formula & space group & functional & remark & result \\
\hline
Cs2KNpCl6 & R-3m & r2SCAN+U & - & theoretical E$_g$^dir 2.80 eV; theoretical band gap including spin-orbit coupling 2.77 eV \\
K$_5$(AsO$_4$)F$_2$ & Amm2, orthorhombic & DFT-HSE06 & - & theoretical E$_g$^dir 5.38 eV; theoretical band gap including spin-orbit coupling 5.38 eV \\
Al$_2$VO$_5$ & Cmcm, orthorhombic & GW (G0W0 from HSE06) & - & theoretical E$_g$^dir 2.85 eV; theoretical band gap including spin-orbit coupling 2.82 eV; energy separation between the spin-up and spin-down valence band maxima 1.83 eV; energy separation between the spin-up and spin-down conduction band minima 0.67 eV; spectral weight of the quasiparticle peak at the VBM 0.76; quasiparticle weight at the conduction band minimum 0.76 \\
Tl2CoF6 & C2/m & DFT-HSE06 & - & theoretical E$_g$^dir 0.94 eV \\
Na$_2$BiSbS$_4$ & P2/m, monoclinic & DFT-HSE06 & - & theoretical E$_g$^dir 1.93 eV; theoretical band gap including spin-orbit coupling 1.35 eV; theoretical SOC-corrected minimum direct gap 1.60 eV \\
K$_2$NaPdF$_6$ & I4/mmm, tetragonal & DFT-HSE06 & - & theoretical E$_g$^dir 2.75 eV \\
BaYAgTe$_2$Se & C2/m, monoclinic & r2SCAN+rVV10 & - & theoretical E$_g$^dir 1.17 eV; theoretical band gap including spin-orbit coupling 0.82 eV \\
K$_2$AgNpO$_6$ & I4/mmm, tetragonal & DFT-HSE06 & Its Ag is formally divalent, but has no moment here. Opposed spins weren't tried, and may lie lower and have a far wider gap, so this state and its values may be false & theoretical E$_g$^dir 2.04 eV; theoretical band gap including spin-orbit coupling 1.96 eV; theoretical SOC-corrected minimum direct gap 2.06 eV \\
C$_4$H$_{16}$Br$_3$CeO$_4$ & P$\bar{1}$, triclinic & r2SCAN+rVV10 & - & theoretical E$_g$^dir 1.03 eV \\
LiAgMnI4 & I-4 & DFT-HSE06 & - & theoretical E$_g$^dir 3.81 eV; theoretical band gap including spin-orbit coupling 3.54 eV \\
CsMgAlH$_6$ & Imma, orthorhombic & DFT-r2SCAN & - & theoretical E$_g$^dir 4.34 eV \\
Bi$_2$NiO$_6$ & P4$_2$/mnm, tetragonal & DFT-HSE06 & - & theoretical E$_g$^dir 0.60 eV \\
C$_4$H$_8$BF$_4$N$_5$ & P$\bar{1}$, triclinic & DFT-HSE06 & - & theoretical E$_g$^dir 5.24 eV; theoretical band gap including spin-orbit coupling 5.18 eV \\
KNa$_2$O(OH) & I4mm, tetragonal & DFT-HSE06 & - & theoretical E$_g$^dir 3.89 eV; theoretical band gap including spin-orbit coupling 3.84 eV \\
AmBr$_2$F & Cm, monoclinic & DFT-HSE06 & - & theoretical E$_g$^dir 2.52 eV \\
CePS & Pnma, orthorhombic & DFT-HSE06 & - & theoretical E$_g$^dir 1.27 eV \\
Fr$_2$AgAlCl$_6$ & Fm$\bar{3}$m, cubic & DFT-HSE06 & - & theoretical E$_g$^dir 3.74 eV; theoretical band gap including spin-orbit coupling 3.72 eV; theoretical SOC-corrected minimum direct gap 3.72 eV \\
Na$_2$NbI$_6$ & R$\bar{3}$, rhombohedral & r2SCAN+rVV10 & - & theoretical E$_g$^dir 0.23 eV; theoretical band gap including spin-orbit coupling 0.17 eV \\
Li$_2$CaMoF$_8$ & I$\bar{4}$, tetragonal & DFT-HSE06 & - & theoretical E$_g$^dir 4.03 eV \\
GdB3O6 & C2/c & DFT-HSE06 & - & theoretical E$_g$^dir 7.53 eV \\
KRhBr$_4$ & C2/c, monoclinic & DFT-HSE06 & - & theoretical E$_g$^dir 2.93 eV; theoretical band gap including spin-orbit coupling 2.79 eV \\
BaCaCdBr$_6$ & P$\bar{3}$1c, trigonal & DFT-HSE06 & - & theoretical E$_g$^dir 4.87 eV; theoretical band gap including spin-orbit coupling 4.72 eV; theoretical SOC-corrected minimum direct gap 4.72 eV \\
Ba3NpS6 & R-3c & DFT-HSE06 & - & theoretical E$_g$^dir 1.56 eV \\
BaHfSe3 & C2/c & DFT-HSE06 & - & theoretical E$_g$^dir 0.54 eV; theoretical band gap including spin-orbit coupling 0.38 eV; theoretical SOC-corrected minimum direct gap 0.38 eV \\
Rb3CeAc2Se6 & C2/m & DFT-HSE06 & - & theoretical E$_g$^dir 3.34 eV \\
CrV$_6$Sb$_3$O$_{24}$ & R3, rhombohedral & DFT-HSE06 & - & theoretical E$_g$^dir 3.58 eV; theoretical band gap including spin-orbit coupling 3.45 eV \\
C$_{14}$H$_{11}$FN$_2$O$_3$ & Cc, monoclinic & DFT-HSE06 & - & theoretical E$_g$^dir 2.56 eV; theoretical band gap including spin-orbit coupling 2.56 eV \\
Na$_4$Ce$_2$Cl$_9$ & P$\bar{3}$c1, trigonal & r2SCAN+U & - & theoretical E$_g$^dir 0.52 eV \\
La$_2$(SeO$_4$)$_3$ & C2/c, monoclinic & DFT-HSE06 & - & theoretical E$_g$^dir 6.19 eV; theoretical band gap including spin-orbit coupling 6.19 eV \\
InGa2Te3 & C2/m & DFT-HSE06 & - & theoretical E$_g$^dir 1.63 eV; theoretical band gap including spin-orbit coupling 1.54 eV; theoretical SOC-corrected minimum direct gap 1.55 eV \\
NaTlNpBr$_6$ & P$\bar{3}$1c, trigonal & r2SCAN+U & - & theoretical E$_g$^dir 1.84 eV; theoretical band gap including spin-orbit coupling 1.62 eV \\
Sm2PuN4 & Pbam & DFT-r2SCAN & 4f levels left out & theoretical E$_g$^dir 0.77 eV; theoretical band gap including spin-orbit coupling 0.59 eV \\